Q: What does PET-OMat-S (machine-learned potential) give for a Cr-for-Ti substitution in hexagonal TiS (P6_3/mmc) (1-in-18 replacement)?
A: The substitution energy is 2.11 eV.

Task: estimate the r2SCAN+D3(BJ) result for a C-for-N substitution (site 4 of 4) in orthorhombic Ti5VN3 (Cmmm) (1-in-12 replacement).
Answer: substitution energy 2.09 eV

Task: estimate the hybrid DFT (HSE06) result for a Sb-for-Cr substitution (site 2 of 2) in rhombohedral Cr2MoVO6 (R3) (1-in-8 replacement) (remark: doubtful: it relaxed to a cell whose proportions differ from the given one's by over 8%).
Answer: substitution energy 5.19 eV

Task: estimate the DFT (LDA) result for a S-for-F substitution (site 1 of 2) in tetragonal Ba2CdSe2F2 (P-4m2) (1-in-8 replacement) (remark: doubtful: it includes the strain energy of another functional's geometry).
Answer: substitution energy 6.26 eV

Task: estimate the hybrid DFT (HSE06) result for a Zr-for-Y substitution in rhombohedral YAu4Zn3 (R-3m) (1-in-4 replacement).
Answer: substitution energy 1.10 eV

Task: estimate the r2SCAN+D3(BJ)-ATM result for a W-for-Zn substitution (site 2 of 2) in alpha-Zn3V2O8 (1-in-6 replacement).
Answer: substitution energy 1.57 eV

Q: What does DFT (r2SCAN) give for an Ag-for-Hg substitution in monoclinic ordered Mg0.5Hg0.5Se (P2_1/m) (1-in-8 replacement)?
A: The substitution energy is 0.74 eV.

Task: estimate the hybrid DFT (HSE06) result for a Zn-for-In substitution in tetragonal HgInCl (I4/mmm) (1-in-10 replacement) (remark: doubtful: it includes the strain energy of another functional's geometry).
Answer: substitution energy 0.88 eV

Q: What does r2SCAN+rVV10 give for V substituting for Ti (site 2 of 2) in Ti2Ir3Rh3 (P-6m2) (1 in 6)?
A: The substitution energy is 0.90 eV.

Task: estimate the hybrid DFT (HSE06) result for Sr substituting for Y (site 1 of 3) in Y3Sc2InN6 (C2) (1 in 9) (remark: doubtful: it includes the strain energy of another functional's geometry).
Answer: substitution energy 4.92 eV

Q: What does PET-OMat-S (machine-learned potential) give for Pt substituting for Ag in AgTaS3 (Cmcm) (1 in 6)?
A: The substitution energy is 0.87 eV.

Task: estimate the DFT (PBEsol) result for a Zr-for-Hf substitution in cubic Ti3HfCN3 (Pm-3m) (1-in-4 replacement).
Answer: substitution energy 0.15 eV

Task: estimate the DFT (PBEsol) result for a Re-for-Sn substitution in stannite-type Cu2HgSnSe4 (1-in-4 replacement).
Answer: substitution energy 2.36 eV

Task: estimate the DFT (PBEsol) result for Co substituting for Ir in SrCaIr2Si2 (P4mm) (1 in 8).
Answer: substitution energy 0.77 eV

Task: estimate the DFT (PBEsol) result for an As-for-S substitution (site 2 of 3) in a sheet of HfPt2S3Se3 (1-in-9 replacement).
Answer: substitution energy 0.49 eV

Q: What does PET-OMat-S (machine-learned potential) give for K substituting for Rb in RbCaH2F (P4/mmm) (1 in 6)?
A: The substitution energy is 0.05 eV.